## CsRbMgSe2 (space group I-4m2)
PET-OMAD-S (machine-learned potential) results
formation energy: -0.83 eV/atom

## L21 AlRu$_{2}$Ti
LDA results
remark: doubtful: it includes the strain energy of another functional's geometry
formation energy: -0.76 eV/atom

## Zn$_{3}$MgHg$_{2}$S$_{4}$Se$_{2}$ (space group Pm)
MACE-MPA-0+D3(BJ) (machine-learned potential) results
formation energy: -0.67 eV/atom

## PbFCl-type LaSeF (space group P4/nmm)
rev-vdW-DF2 results
formation energy: -3.08 eV/atom

## RhSc$_{4}$Mg$_{3}$ (space group P4/mmm)
r2SCAN results
formation energy: -0.30 eV/atom

## TaMnCrS6 (space group Cm)
PBEsol results
remark: doubtful: it includes the strain energy of another functional's geometry
formation energy: -0.88 eV/atom

## Al$_{4}$NbTi$_{3}$ (space group Pm)
r2SCAN results
formation energy: -0.41 eV/atom

## ScYF$_{6}$ (space group Fm-3m)
PBEsol results
formation energy: -4.04 eV/atom

## Cd$_{2}$Mg$_{2}$Se$_{3}$S (space group P1)
r2SCAN results
formation energy: -1.09 eV/atom

## Ag$_{8}$TiSc (space group P4/m)
r2SCAN+SOC results
formation energy: -0.07 eV/atom

## Zr2VC3 (space group P-3m1)
HSE06 results
formation energy: -0.76 eV/atom

## KTlH2I4 (space group I422)
r2SCAN+SOC results
formation energy: -0.70 eV/atom

## GaTlO$_{2}$Cl$_{2}$ (space group C2/c)
HSE06+D3(BJ) results
formation energy: -1.20 eV/atom

## Ga$_{2}$In$_{3}$As$_{4}$P (space group Cm)
r2SCAN+D3(BJ) results
formation energy: -0.38 eV/atom

## PbVO$_{2}$ (space group R-3m)
HSE06 results
formation energy: -1.85 eV/atom

## Hg$_{4}$SnSe$_{5}$ (space group I-4)
r2SCAN results
formation energy: -0.22 eV/atom

## Mo$_{2}$HfC$_{2}$N (space group P3m1)
HSE06 results
remark: doubtful: it includes the strain energy of another functional's geometry
formation energy: -0.43 eV/atom

## GaAu$_{2}$BS$_{4}$ (space group I-4)
PBEsol+D3(BJ) results
formation energy: -0.33 eV/atom

## Ga$_{3}$B$_{2}$NAs$_{4}$ (space group R3m)
MACE-MPA-0 (machine-learned potential) results
formation energy: 0.05 eV/atom

## Ga$_{5}$InN$_{4}$As$_{2}$ (space group P1)
WC results
remark: doubtful: it includes the strain energy of another functional's geometry
formation energy: -0.18 eV/atom

## Ba2CaO3 (space group C2/c)
PBEsol results
formation energy: -2.62 eV/atom

## Ga2SnSiSe2 (space group R3m)
r2SCAN+rVV10 results
formation energy: -0.34 eV/atom

## HfMoTi2N4 (space group Pmmm)
r2SCAN results
formation energy: -1.49 eV/atom

## CuCaGe (space group P6$_{3}$/mmc)
GAM results
remark: doubtful: it relaxed to a cell whose proportions differ from the given one's by over 8%
formation energy: -0.11 eV/atom

## IrAgCu2Al4 (space group Cmm2)
PBEsol results
formation energy: -0.32 eV/atom

## Pd$_{2}$ZrCeSb$_{2}$ (space group P-3m1)
HSE06 results
remark: not the ground state
formation energy: -1.26 eV/atom

## InAlO$_{2}$ (space group I4mm)
PBEsol results
formation energy: -1.90 eV/atom

## Sn$_{3}$HfS$_{4}$Se$_{4}$ (space group P3m1)
r2SCAN+D3(BJ) results
formation energy: -0.77 eV/atom

## WNbSe$_{2}$Te$_{2}$ (space group P3m1)
r2SCAN+rVV10 results
formation energy: -0.52 eV/atom

## MgCs$_{2}$C$_{2}$O$_{6}$ (space group R-3m)
LDA results
remark: doubtful: it includes the strain energy of another functional's geometry
formation energy: -2.11 eV/atom

## Mo$_{2}$ZrHf$_{3}$N$_{6}$ (space group P-6m2)
HSE06 results
remark: doubtful: it includes the strain energy of another functional's geometry
formation energy: -1.10 eV/atom

## Sn4SSeTe2 (space group Pmm2)
PBEsol results
formation energy: -0.35 eV/atom